VOs [No. 221] by DFT (PBEsol) -> volume per atom 13.4 Å³ per atom
In4AlSb5 [No. 160] by PET-OMAD-S (machine-learned potential) -> volume per atom 33.5 Å³ per atom
infinite-layer LaNiO2, -2% biaxial strain in the (100) plane by SevenNet-0 (machine-learned potential) -> volume per atom 13.1 Å³ per atom
Re2CoSn3 [No. 65] by HSE03 -> volume per atom 19.1 Å³ per atom
AgSnGaF6 [P312] by r2SCAN meta-GGA -> volume per atom 15.1 Å³ per atom
Ti3AlN4 [Pm-3m] by r2SCAN meta-GGA -> volume per atom 9.3 Å³ per atom
K2EuCdBiSb [I212121] by HSE06 hybrid DFT -> volume per atom 37.5 Å³ per atom
Ti2NbIn [No. 65] by r2SCAN meta-GGA -> volume per atom 18.3 Å³ per atom
Cs2TeS2 [No. 36] by DFT (PBEsol) -> volume per atom 34.1 Å³ per atom
YNiHgGe2 [No. 119], +2.25% biaxial strain in the (001) plane by r2SCAN+rVV10 -> volume per atom 18.7 Å³ per atom
InAlPAs [No. 25] by r2SCAN meta-GGA -> volume per atom 24.2 Å³ per atom
RbMgSbI6 [No. 149], at 2 GPa by HSE06 hybrid DFT -> volume per atom 40.5 Å³ per atom
Ta3NbW4 [Cmmm] by r2SCAN meta-GGA -> volume per atom 16.8 Å³ per atom
KAgZn3O4 [Cm] by r2SCAN meta-GGA -> volume per atom 13.5 Å³ per atom
NiCu [Pmma] by SevenNet-l3i5 (machine-learned potential) -> volume per atom 11.3 Å³ per atom
SrCa2Cd [P4mm] by DFT-LDA -> volume per atom 34.3 Å³ per atom